{"compound": "CaO9Pb2Ti3", "space_group": "P4mm", "method": "DFT (PBEsol)", "electron effective mass [m_e]": 0.72}
{"compound": "BaHf3O9Sr2", "space_group": "P-3m1", "system": "in the BaSr2Ti3O9 lattice", "method": "DFT (PBE)", "remark": "doubtful", "orientationally averaged effective hole mass (harmonic average) [m_e]": 1.143}
{"compound": "InSe", "space_group": "I4/mcm", "method": "DFT (PBEsol)", "G_Hill [GPa]": 14.72, "Hill Young's modulus E_H [GPa]": 37.81, "C11 [GPa]": 46.95, "C12 [GPa]": 14.05, "C13 [GPa]": 18.30, "C33 [GPa]": 75.68}
{"compound": "B2 RuAl", "space_group": "Pm-3m", "system": "-1% biaxial strain in the (001) plane", "method": "DFT (PBEsol)", "remark": "without LO-TO splitting", "highest Γ-point phonon frequency [1/cm]": 332}
{"compound": "CoPtCu", "space_group": "P3m1", "system": "+1.6% biaxial strain in the (0001) plane, other dimensions held", "method": "DFT-LDA", "magnetic moment [μB per atom]": 0.62}
{"compound": "ordered SnS0.5Te0.5", "system": "free-standing 2D crystal, under an in-plane biaxial strain of +2%", "method": "PBE+SOC", "calculated bandgap [eV]": 0.69}
{"compound": "ReSe4W", "system": "free-standing 2D crystal", "method": "optB88-vdW", "remark": "without LO-TO splitting", "highest Γ-point phonon frequency [1/cm]": 273}
{"compound": "NbVO5", "space_group": "Cm", "system": "-0.8% biaxial strain in the (001) plane", "method": "PET-OMat-S (machine-learned potential)", "V/N [Å³/atom]": 13.7}
{"compound": "Ca2AlTaO6", "space_group": "I4/m", "system": "at 4 GPa", "method": "DFT-LDA", "electron effective mass [m_e]": 1.25}
{"compound": "Bi2CdPb", "space_group": "P-4m2", "system": "at 2 GPa", "method": "AM05", "electronic DOS in a window of about ±0.2 eV centered on the Fermi energy [states/eV per atom]": 0.247, "avg. Fermi velocity v_F [10⁵ m/s]": 5.259}
{"compound": "In3GaP4", "space_group": "Pmm2", "system": "-1.5% biaxial strain in the (001) plane", "method": "r2SCAN meta-GGA", "orientationally averaged effective hole mass (harmonic average) [m_e]": 0.192}
{"compound": "beta-lithium aluminide", "method": "DFT-LDA", "electronic DOS in a window of about ±0.2 eV centered on the Fermi energy [states/eV per atom]": 0.172, "avg. Fermi velocity v_F [10⁵ m/s]": 5.418}
{"compound": "LiCo2Sn", "space_group": "Fm-3m", "system": "on the lattice of LiPd2Sn", "method": "MACE-MPA-0 (machine-learned potential)", "longitudinal sound velocity v_l (polycrystalline) [km s⁻¹]": 3.705, "aggregate shear-wave velocity V_S [km s⁻¹]": 2.300, "θ_D from the mean sound velocity [K]": 299.7}
{"compound": "Li3O8TiV3", "space_group": "P21/c", "method": "PBE+U", "lattice parameter along the a axis [Å]": 6.025, "lattice constant b [Å]": 5.988, "c-axis lattice parameter [Å]": 10.33, "cell angle beta (conventional cell) [degrees]": 125.1}
{"compound": "YAl2", "space_group": "Fd-3m", "observed": "a = 7.86 Å (MgCu2 type (C15)), density = 3.933 g/cm³ (X-ray density)", "method": "DFT (PBE)", "lattice parameter along the a axis [Å]": 7.874, "crystallographic density D_x [g/cm³]": 3.888, "avg. NN distance r_NN [Å]": 2.944, "minimum distance from Al to its nearest neighbors [Å]": 2.784, "longest center-to-vertex distance in the Al coordination polyhedron [Å]": 2.784}
{"compound": "Bi4SnTe7", "space_group": "P-3m1", "method": "DFT-LDA", "remark": "doubtful: the gap is so narrow that the bands may be inverted", "electron effective mass [m_e]": 0.10}